First-principles data

HSE06@PBE predicts that In3Ga2BN6 [P3m1] (at 5 GPa) has a calculated VBM–CBM gap of 1.25 eV.

Experiment gives YAlO3 (perovskite structure, Pnma) a longitudinal speed of sound of 8.12 km/s (polycrystal) and a transverse speed of sound of 4.57 km/s (polycrystal). MACE-MPA-0 (machine-learned potential) gives YAlO3 [Imma] a G_Hill of 82.04 GPa, a Young's modulus (Voigt–Reuss–Hill average) of 213.5 GPa, a ΔE (vs. Pm-3m phase) of -93.79 meV/atom, a Poisson's ratio (Hill) of 0.301, an aggregate compressional wave velocity VP of 7.429 km/s and an aggregate shear-wave velocity VS of 3.963 km/s.